First-principles data

Compound  Space group  Case  Theory  Calculated band gap [eV]
AuBiTe  -  (001) film, approximately 10 Å thick, indexed in the ordered unit cell, with Sb on the outermost Bi sites  HSE06 hybrid DFT  0.0
hexalithium uranate (Li6UO6)  R-3m  (10-11)-oriented surface, slab thickness = 15.5 Å  HSEsol  4.1
NbSeI  F-43m  (001)-oriented surface, slab thickness = 10.7 Å  PBEsol+DMFT  0.2
Ba2TaO4  I4/mmm  (001)-oriented surface, slab thickness = 19.9 Å  HSE06 hybrid DFT  0.0
InGa2As2Sb  I-4m2  (100)-oriented surface, slab thickness = 4.2 Å  HSE12  1.7
LaSnO  P4/nmm  (100)-oriented surface, slab thickness = 4.0 Å  HSE06 hybrid DFT  0.0
Ta2W  -  (110) film, ~9 Å thick ({611} of the parent cubic lattice), outermost W replaced by Nb  HSE06 hybrid DFT  0.0
InGaAlAsSb2  P1  -  TASK  1.2
Cd4SSe3  C2/m  -  HSE12s  0.5
Co3CuAl2  P4mm  (110) surface, 7.9 Å film  HISS  0.0
Ca4AuSnN2  Amm2  (110) surface, 5.7 Å film  HSE06 hybrid DFT  0.5
YPdGe2  P21/m  (110) surface, 8.6 Å film  optPBE-vdW  0.0